Simulation summary

Crystal	Space group	System	Method	Remark	Maximum zone-center phonon frequency (no LO-TO splitting) [cm^-1]
tetragonal Mn1 Pt1 Zr1	P4/nmm, #129	-	PBEsol	not the ground state; without LO-TO splitting	239
trigonal As1 Ga1 In5 P5	P3m1, #156	biaxially strained by +2% in the (11-20) plane, cell otherwise fixed	PBEsol	without LO-TO splitting	332